Computed values

When an O atom (bonded to 3 In at 2.02 to 2.12 Å) in In-Ga-O in the amorphous phase (In:Ga at. ratio 2:1) (defect-free, quenched sample 7) is calculated with HSE06 on r2SCAN geometries (remark: such values missed their lab check; a learned potential made the glass), the C_Q(¹⁷O) is 5.22 MHz.
When an O atom (bonded to 3 In and 1 Zn; 2.44 Å from the defect) at an O vacancy (charge +2; the missing O was bonded to 2 In and 2 Zn; nearest metals Zn at 2.3 Å, Zn at 2.4 Å, In at 2.4 Å, In at 2.7 Å and Zn at 2.9 Å) in In-Zn-O in the amorphous phase (In:Zn at. ratio 1:5) is calculated with LAK on r2SCAN geometries (remark: such values missed their lab check; a learned potential made the glass), the C_Q(¹⁷O) is -2.46 MHz.
When an O atom (bonded to 2 In and 2 Zn; 2.84 Å from the defect) at an O vacancy holding two H (charge +2; as one H on metal and a hydroxyl; the missing O was bonded to 2 In, 1 Ga and 1 Zn; nearest metals In at 2.2 Å, Zn at 2.2 Å, In at 2.3 Å, Ga at 2.3 Å and In at 3.4 Å) in amorphous mixed oxide of indium, gallium and zinc in the atomic proportions 5:1:3 is calculated with LAK on r2SCAN geometries (remark: such values missed their lab check; a learned potential made the glass; the sign means little, as η is near 1), the C_Q(¹⁷O) is 2.22 MHz.
When an O atom (bonded to 4 In and 1 Zn at 2.19 to 2.46 Å) in amorphous mixed oxide of indium, gallium and zinc in the atomic proportions 10:1:1 (defect-free, quenched sample 7) is calculated with DFT-r2SCAN (remark: such values missed their lab check; a learned potential made the glass), the C_Q(¹⁷O) is 0.71 MHz and the asymmetry parameter of the nuclear quadrupole interaction is 0.80.
We ran HSE06 on r2SCAN geometries on an O atom (neighbours Zn at 1.93 Å (which has 3 O), Zn at 1.96 Å (4 O), Zn at 1.97 Å (4 O), Zn at 2.13 Å (5 O); 2.8 Å from the defect) at an O vacancy holding two H (charge 0; as two H on metals; the missing O was bonded to 1 In, 1 Ga and 2 Zn; nearest metals Ga at 1.8 Å, Zn at 2.1 Å, In at 2.4 Å, Zn at 2.6 Å and Ga at 3.3 Å) in amorphous mixed oxide of indium, gallium and zinc in the atomic proportions 1:1:4 (remark: such values missed their lab check; a learned potential made the glass) and found that its C_Q(¹⁷O) is 2.95 MHz and its asymmetry parameter of the nuclear quadrupole interaction is 0.46.
When an O atom (bonded to 4 In; 3.88 Å from the defect) at interstitial H (charge +1; as a hydroxyl; nearest metals In at 2.5 Å, In at 2.6 Å, In at 2.7 Å, In at 2.8 Å and In at 2.9 Å) in amorphous In2O3 is calculated with HSE06 on r2SCAN geometries (remark: such values missed their lab check; a learned potential made the glass), the C_Q(¹⁷O) is 2.78 MHz.
When an O atom (bonded to 3 Zn; 3.74 Å from the defect) at interstitial H (charge -1; as a hydroxyl; nearest metals Ga at 2.4 Å, Zn at 2.4 Å, Zn at 2.5 Å, Zn at 2.6 Å and Zn at 2.7 Å) in Ga-Zn-O in the amorphous phase (Ga:Zn at. ratio 1:2) is calculated with DFT-r2SCAN (remark: such values missed their lab check; a learned potential made the glass; metals trap two of the electrons, and in HSE06 such forms are almost never as stable as charge +1), the C_Q(¹⁷O) is 4.64 MHz and the asymmetry parameter of the nuclear quadrupole interaction is 0.35.
We ran HSE06 on r2SCAN geometries on an O atom (bonded to 3 In; 3.84 Å from the defect) at interstitial H (charge -1; as H on metal; nearest metals In at 1.8 Å, In at 1.9 Å, In at 2.7 Å, In at 3.0 Å and Zn at 3.2 Å) in amorphous mixed oxide of indium, gallium and zinc in the atomic proportions 3:2:1 (remark: such values missed their lab check; a learned potential made the glass; usually not the lowest form at this charge) and found that its C_Q(¹⁷O) is 6.12 MHz.
We ran HSE06 on r2SCAN geometries on an O atom (bonded to 2 In and 2 Zn; 3.75 Å from the defect) at an O vacancy (charge +2; the missing O was bonded to 2 In, 1 Ga and 1 Zn; nearest metals Zn at 2.3 Å, In at 2.5 Å, In at 2.7 Å, Ga at 2.9 Å and In at 3.1 Å) in amorphous In-Ga-Zn oxide (In:Ga:Zn = 3:1:1) (remark: such values missed their lab check; a learned potential made the glass) and found that its C_Q(¹⁷O) is 3.07 MHz.
When an O atom (bonded to 2 Ga and 1 Zn; 3.29 Å from the defect) at interstitial H (charge -1; as H on metal; nearest metals Ga at 1.6 Å, Zn at 1.8 Å, Ga at 2.8 Å, Ga at 2.9 Å and Ga at 3.0 Å) in amorphous In-Ga-Zn oxide (In:Ga:Zn = 1:4:1) is calculated with HSE06 on r2SCAN geometries (remark: such values missed their lab check; a learned potential made the glass; usually not the lowest form at this charge), the C_Q(¹⁷O) is 5.15 MHz.
When an O atom (bonded to 2 Ga and 1 Zn; 3.18 Å from the defect) at an O vacancy holding one H (charge -1; as H on metal; the missing O was bonded to 2 Ga and 1 Zn; nearest metals Ga at 1.4 Å, Ga at 1.8 Å, Zn at 2.8 Å, Ga at 3.2 Å and Ga at 3.3 Å) in amorphous Ga-Zn oxide (Ga:Zn = 5:1) is calculated with LAK on r2SCAN geometries (remark: such values missed their lab check; a learned potential made the glass; metals trap two of the electrons), the C_Q(¹⁷O) is 5.45 MHz.
When an O atom (bonded to 2 In and 2 Zn; 3.29 Å from the defect) at an O vacancy (charge 0; the missing O was bonded to 2 In and 2 Zn; nearest metals In at 1.6 Å, Zn at 1.8 Å, In at 2.3 Å, Zn at 2.5 Å and Zn at 3.4 Å) in amorphous In-Ga-Zn oxide (In:Ga:Zn = 2:1:3) is calculated with LAK on r2SCAN geometries (remark: such values missed their lab check; a learned potential made the glass), the C_Q(¹⁷O) is 2.57 MHz.